Simulation summary

- WMo3SSe7 (Pm, monoclinic): r2SCAN+D3(BJ) mean distance between the tungsten site and the 6 closest atoms 2.525 Å
- WPt2S4Te2 (C2/m, monoclinic): r²SCAN mean distance between the tungsten site and the 6 closest atoms 2.631 Å
- W2ReS3Se3 (Cm, monoclinic): r2SCAN+D3(BJ) mean distance between the tungsten site and the 6 closest atoms 2.458 Å